Simulation summary

Crystal & Case & Method & Remark & Lattice constant along the metal-oxygen chain axis [Å] & Lattice constant along the halogen-bridged axis [Å] & Thickness between its outer atomic planes [Å] & Metal dimerization (long minus short metal-metal distance across the halogen bridges) [Å] & In-plane 2D polarization [pC/m] & Effective charge of a metal atom over its polar displacement [e] \\
\hline
single NbOBr$_2$ sheet adopting the NbOI$_2$ crystal structure & uniaxially strained by +2% along the M–O chains, halogen-bridged direction fixed, relaxation started from a polar structure & r2SCAN+rVV10 & not checked against measurements & 3.947 & 6.999 & 4.19 & 0.994 & 188 & 9.1 \\